Simulation summary

Calculations on Mg2LaSi2 (P4/mmm) with hybrid DFT (HSE06) yield a volume of 22 A^3/atom.
Calculations on Ta3WMo2 (P4/mmm) with DFT-LDA yield a volume of 16 A^3/atom.
Calculations on AgScMnCl$_{6}$ (P312, no. 149) with r2SCAN+rVV10 yield a volume of 23 A^3/atom.
With LAK, we obtain for CaSn$_{4}$ (I4/mmm, no. 139) a volume of 33 A^3/atom.
With PET-OMat-S (machine-learned potential), we obtain for AgCuZnSiTe$_{3}$Se (P1, no. 1) a volume of 28 A^3/atom.
Calculations on In$_{2}$Al$_{3}$As$_{2}$Sb$_{3}$ (R3m, no. 160) with DFT-LDA yield a volume of 28 A^3/atom.
Calculations on Au$_{2}$SnSb (R-3m, no. 166) with r2SCAN+rVV10 yield a volume of 23 A^3/atom.
With HSEsol, we obtain for Au$_{2}$InGaTe$_{4}$ (I-4, no. 82) (8 GPa) a volume of 27 A^3/atom.
With mBEEF, we obtain for Cu$_{2}$STe (R3m, no. 160) a volume of 21 A^3/atom.
With DFT (r2SCAN), we obtain for Ga$_{3}$AlPAs$_{3}$ (Pmm2, no. 25) a volume of 22 A^3/atom.
Calculations on GeSiC$_{2}$ (P-6m2, no. 187) with GFN1-xTB (tight binding) (remark: doubtful: it relaxed to a cell whose proportions differ from the given one's by over 8%) yield a volume of 18 A^3/atom.
With DFT (PBEsol), we obtain for Hf$_{2}$RuCu (Fm-3m, no. 225) (uniaxial strain ∥ [110]: +1.6%) a volume of 17 A^3/atom.